First-principles data

formula; space group; system; theory; remark; Si-29 contact hyperfine constant [MHz]; axial spin-dipolar term b of the ²⁹Si A-tensor (A∥ = a_iso + 2b) [MHz]
beta-trisilicon tetranitride; P6_3/m, hexagonal; complex formed by titanium incorporated on the silicon sublattice and a nitrogen vacancy defect (TiSi–VN), charge 0, spin 1/2, on the N site with 3 Si at a mean 1.73 Å, about Cs symmetry, nucleus: Si with 4 N at 1.70 to 1.75 Å, 2.96 Å from the atom with the most spin, mean of 2 alike; DD-PBE0 on HSE06 geometries; the isotropic part lacks core polarization; -14.7; -0.86
elemental silicon (Si); -; substitutional molybdenum (MoSi), charge -1, spin 1/2, about D2d symmetry, nucleus: Si with 4 Si at 2.35 to 2.36 Å, 3.87 Å from the atom with the most spin, mean of 8 alike; r2SCAN on HSE06 geometries; the isotropic part lacks core polarization; 3.41; -1.16